First-principles data

| crystal | case | method | remark | segregation energy from the same sort of site in bulk RuAl (negative if bound) (most stable site) [eV] |
|---|---|---|---|---|
| H interstitial at the Σ5 (210)[001] symmetric tilt GB of CsCl-structured RuAl | 0.84 solute atoms per nm² | RPBE | not checked against measurements | -0.40 |